{"compound": "Ga-doped Ge wafer (1×10¹⁷ at./cm³) with a 100 nm P-doped surface layer (1×10²⁰ at./cm³) after thermal processing at 680 °C for 825 sec", "method": "r2SCAN solubilities by mass action, with pair-diffusion equations", "N_active at the surface [10¹⁹ cm⁻³]": 4.13}